Calculated properties

## InNb3O8 (P-1)
r2SCAN+rVV10 results
atomic volume: 15.4 Å³ per atom